Computed values

cubic SnAlRu$_2$(100) surface (space group Fm$\bar{3}$m, No. 225), top layer half a layer of AlSn, then 2 Ru by DFT-r2SCAN → surface energy 2.47 J m-2
monoclinic ordered Hf$_{0.5}$Zr$_{0.5}$O$_2$ (space group Pc, No. 7), Zr-site La adjacent to Hf-site Sr (La$_\text{Zr}$–Sr$_\text{Hf}$), ordered mixed crystal by DFT-HSE06 (remark: the host may rearrange around La_Zr–Sr_Hf(+2); shallow levels aren't counted) → highest thermodynamically stable charge state 2 e